HSE06 on r2SCAN geometries gives a Zn atom (bonded to 4 O; 3.26 Å from the defect) at interstitial H (charge -1; as a hydroxyl; nearest metals Zn at 2.5 Å, Zn at 2.6 Å, Ga at 2.7 Å, Zn at 2.8 Å and Ga at 3.2 Å) in a-InGaZnO4 model prepared by cooling at 3 K/ps (remark: such values missed their lab check; a learned potential made the glass; metals trap two of the electrons, and in HSE06 such forms are almost never as stable as charge +1; includes a lasting rearrangement of the glass) a ⁶⁷Zn NQCC (C_Q) of 26.8 MHz.